Calculated properties

rhombohedral PaCe3Cs3Se8 (space group R-3m)
functional: r2SCAN+rVV10
EFG tensor eigenvalue Vzz for Cs: -11.2 ×10²¹ V/m²
Cs-site field-gradient asymmetry parameter: 0.40
absolute value of the nuclear quadrupole coupling constant of cesium: 0.931 MHz
highest zero-field quadrupole resonance frequency of the Cs nuclei: 0.196 MHz

tetragonal PbTl2SiTe4 (space group I-42m)
functional: r2SCAN shifted to the HSE06 gap with spin–orbit coupling
refractive index at 589 nm (E ⊥ c): 3.98
refractive index at 589 nm for light polarized along c: 4.65

trigonal Ti8Ge2C3N3 (space group P-3m1)
functional: r²SCAN
n(Ti 3d) per atom summed over filled states: 2.7
DOS-weighted average of E − EF over occupied Ti 3d states: -3.28 eV
n(Ge 4s) per atom summed over filled states: 1.5
DOS-weighted average of E − EF over occupied Ge 4s states: -9.01 eV
n(Ge 4p) per atom summed over filled states: 2.9
DOS-weighted average of E − EF over occupied Ge 4p states: -3.54 eV

Li2EuGeSe2S2 (space group C2)
functional: r²SCAN
calculated smallest direct gap: 0.32 eV

monoclinic Y3LaN4 (space group P2/c)
functional: r²SCAN
CBM effective mass: 0.25 m_e

orthorhombic NiBrCl (space group Pmn21)
functional: r2SCAN+U+rVV10
formation energy: -0.85 eV/atom

cubic RuYLiH6 (space group F-43m)
functional: HSE06
calculated smallest direct gap: 4.09 eV
calculated Eg (with SOC): 3.99 eV

hexagonal Ni9BaAs5 (space group P63/mmc)
functional: r²SCAN
volume-specific absorption cross-section σ_abs/V of a small sphere in H₂O (400–700 nm): 19 μm²/μm³
volume-specific absorption cross-section σ_abs/V of a small sphere in H₂O (700–1350 nm): 5.5 μm²/μm³